Within HSE06, SrBa3N4Cl2 (P1, no. 1) is found to have an energy of mixing from Sr2N2Cl and Ba2N2Cl in the C2/c structure of 7.108 meV/atom.